Simulation summary

Q: What does PBEsol give for AlGaFe₂ (Fm3̄m, No. 225)?
A: The unit-cell parameter a is 5.696 Å.

Q: What does HSE06 give for Cd3Hg2Se5 (Cm)?
A: The unit-cell parameter a is 7.537 Å, the b lattice parameter is 21.78 Å and the length of lattice vector c is 4.359 Å.

Task: estimate the r2SCAN result for Sn_Al in a sheet of aluminum chloride (1-in-8 replacement).
Answer: unit-cell parameter a 6.066 Å, out-of-plane distance between the outermost atoms 2.862 Å, average bond length at the dopant site (6 nearest neighbors) 2.600 Å and relative change in area per atom 3.512 %

Task: estimate the r2SCAN result for Ni2V2O7 (C2).
Answer: unit-cell parameter a 12.88 Å, b lattice parameter 8.411 Å and length of lattice vector c 7.066 Å

Task: estimate the r2SCAN result for TaB2 (P-3m1).
Answer: unit-cell parameter a 3.088 Å and length of lattice vector c 3.313 Å

Q: What does r2SCAN give for Mg_Ca in In₉LaCa₂ (P4/mmm, No. 123) (1-in-4 replacement)?
A: The unit-cell parameter a is 4.715 Å, the length of lattice vector c is 13.99 Å, the average bond length at the dopant site (12 nearest neighbors) is 3.255 Å and the change in cell volume per atom is -0.694 %.

Task: estimate the r2SCAN result for As_Se in TlAg₂NaSe₂ (P3̄m1, No. 164) (1-in-18 replacement).
Answer: unit-cell parameter a 4.481 Å, length of lattice vector c 8.397 Å, average bond length at the dopant site (3 nearest neighbors) 2.553 Å and change in cell volume per atom -0.401 %

Task: estimate the r2SCAN result for Al_Mo in WC-type molybdenum monocarbide (1-in-18 replacement).
Answer: unit-cell parameter a 2.916 Å, length of lattice vector c 2.809 Å, average bond length at the dopant site (6 nearest neighbors) 2.242 Å and change in cell volume per atom -0.019 %

Task: estimate the HSE06 result for Cs4RuO4 (I4/m) (remark: not the ground state).
Answer: unit-cell parameter a 8.696 Å, length of lattice vector c 5.991 Å, crystallographic density Dx 5.107 g cm⁻³, mean nearest-neighbour (NN) spacing 2.282 Å and shortest interatomic distance 1.884 Å

Task: estimate the r2SCAN result for Al_Zn (next to 4 Te) in Zn₅SSe₂Te₂ (I4̄m2, No. 119) (1-in-15 replacement).
Answer: unit-cell parameter a 4.125 Å, length of lattice vector c 28.96 Å, average bond length at the dopant site (4 nearest neighbors) 2.630 Å and change in cell volume per atom 1.544 %

Task: estimate the r2SCAN result for Ag_Nb in anti-NiAs-type niobium nitride (1-in-18 replacement).
Answer: unit-cell parameter a 2.989 Å, length of lattice vector c 5.555 Å, average bond length at the dopant site (6 nearest neighbors) 2.357 Å and change in cell volume per atom 0.816 %

Task: estimate the r2SCAN result for C substituting for N (site 2 of 4) in Hf5Zr2N7 (I4/mmm) (14.3% C).
Answer: unit-cell parameter a 3.224 Å, length of lattice vector c 31.95 Å, average bond length at the dopant site (6 nearest neighbors) 2.273 Å and change in cell volume per atom 1.158 %

Q: What does HSE06 give for P_N (2-fold site) in AgC₂N₂H₄S (P1̄, No. 2) (1-in-12 replacement)?
A: The unit-cell parameter a is 6.164 Å, the b lattice parameter is 7.008 Å, the length of lattice vector c is 7.436 Å, the mean separation between the doped site and its nearest neighbour (NN) is 1.585 Å and the change in cell volume per atom is 5.695 %.

Q: What does HSE06 give for Mg_Sr (8-fold site) in tristrontium tungstate (P2₁/c, No. 14) (x_Mg = 8.33%)?
A: The unit-cell parameter a is 5.781 Å, the b lattice parameter is 5.979 Å, the length of lattice vector c is 10.15 Å, the average bond length at the dopant site (8 nearest neighbors) is 2.686 Å and the change in cell volume per atom is -2.090 %.

Task: estimate the HSE06 result for Ni_N in CN (Pnnm, No. 58) (1-in-24 replacement).
Answer: unit-cell parameter a 3.895 Å, b lattice parameter 5.363 Å, length of lattice vector c 2.374 Å, average bond length at the dopant site (3 nearest neighbors) 1.829 Å and change in cell volume per atom 2.227 %

Task: estimate the r2SCAN result for Sb_Al in AlWO₄ (C2/m, No. 12) (1-in-8 replacement).
Answer: unit-cell parameter a 9.239 Å, b lattice parameter 5.764 Å, length of lattice vector c 4.614 Å, average bond length at the dopant site (6 nearest neighbors) 2.147 Å and change in cell volume per atom 3.334 %